Simulation summary

rVV10 run on Cd2Sn4Zn2O7N (space group Cm), middle pair finished: calculated largest energy gap near the Fermi level = 0.516 eV, calculated HOMO-LUMO energy gap ΔEHL = 0.516 eV
HSE12 run on orthorhombic perovskite YScO3(001), slab thickness = 10.8 Å finished: calculated minimum direct band gap = 5.416 eV
PBEsol run on Pd2Se3 (space group Pbcn) finished: DOS within ~0.4 eV of EF = 0.498 states/eV per atom
HSEsol run on BaCaZnAs2(110) (space group Cmc2_1), slab thickness = 16.7 Å finished: EA = 1.75 eV
r2SCAN run on V3Pd4 (space group Cmmm), Pt substituting for Pd (15-fold site), 1 in 16 finished: cell length a = 4.806 angstrom, unit cell dimension b = 8.324 angstrom, lattice parameter c = 4.926 angstrom, mean dopant-site bond length (CN = 15) = 2.893 angstrom, ΔV_atom/V_atom = 0.002 %
r2SCAN run on MgPt9Al2 (space group P4/mmm), neutral Mg-on-Pt antisite (site 2 of 4), 48-atom cell, from the pure elements finished: formation energy = -1.05 eV
r2SCAN run on MnCo3(100) (space group I4/mmm), slab thickness = 5.2 Å finished: magnetization M = 2.29 μ_B/atom
r2SCAN run on Fr4AuBr3 (space group Cmmm), neutral bromine vacancy (V_Br) (site 2 of 2), simulation box of 32 atoms finished: net magnetic moment of the simulation cell (spin only) = 1 μ_B, largest single-site spin moment (m_max) = 0.022 μ_B
PBEsol run on Fe3As (space group Pm-3m), (111) surface, 4.1 Å film (remark: doubtful) finished: spin polarization ratio near the Fermi energy = -3.08 %, MAE (positive for easy axis) = 0.149 meV atom⁻¹
PBEsol run on In3GaAl2N6 (space group C2) finished: calculated largest energy gap near the Fermi level = 1.038 eV, calculated HOMO-LUMO energy gap ΔEHL = 1.038 eV
r2SCAN run on Co4PtNi4 (space group I4/mmm) finished: calculated E_gap = 0.00 eV
BEEF-vdW run on Co3Si (space group P63/mmc), Li substituting for Co, 1 in 18 finished: substitution energy E_sub = 0.20 eV
SCAN+rVV10 run on KO(110) (space group Cmce), slab thickness = 7.2 Å finished: EA = 0.72 eV
PBEsol run on PtMn (space group P4/mmm), silicon incorporated on the manganese sublattice (Si_Mn), 1 in every 16 substituted (remark: not the ground state) finished: cell length a = 2.860 angstrom, lattice parameter c = 3.506 angstrom, mean dopant-site bond length (CN = 12) = 2.709 angstrom, ΔV_atom/V_atom = -0.488 %
r2SCAN+SOC run on Hf2Ta2C3N (space group Pmmm), neutral tantalum vacancy (V_Ta), 32-atom supercell, referenced to the pure elements (remark: doubtful: it includes the strain energy of another functional's geometry) finished: formation energy = 3.74 eV
r2SCAN run on BeGePAs (space group Cc), antimony incorporated on the phosphorus sublattice (Sb_P), 1 in every 8 substituted finished: substitution energy E_sub = 1.12 eV
r2SCAN+rVV10 run on trirutile-type MgBi2O6, gold incorporated on the bismuth sublattice (Au_Bi), 1 in every 8 substituted finished: substitution energy E_sub = 3.99 eV
PBEsol run on Ba2LaTaO6 (space group C2/m), P substituting for O (4-fold site), 1 in 24 (remark: doubtful) finished: calculated largest energy gap near the Fermi level = 1.150 eV
LDA run on CaAg2GeF8(010) (space group Cmmm), slab thickness = 7.6 Å finished: valence band maximum below the vacuum level = 6.62 eV
PBEsol run on MnCo2Ga8(110) (space group Cmmm), slab thickness = 6.4 Å finished: E_surf = 1.31 J/m^2
PET-OMat-S (machine-learned potential) run on 3R beta-CuCNS (space group R3m), iron incorporated on the copper sublattice (Fe_Cu), 1 in every 8 substituted finished: substitution energy E_sub = 0.75 eV
HSE06 run on LaAuZn2Ge(100) (space group I4mm), slab thickness = 6.3 Å (remark: doubtful: the cell's symmetry or starting geometry may have kept it from a lower structure) finished: vacuum work function = 3.83 eV
r2SCAN run on InSbSe2(11-20) (space group R-3m), slab thickness = 6.2 Å finished: vacuum work function = 3.92 eV
HSE06 run on Hf2Nb2VC5 (space group R3m), tungsten incorporated on the vanadium sublattice (W_V), 1 in every 4 substituted finished: substitution energy E_sub = 0.69 eV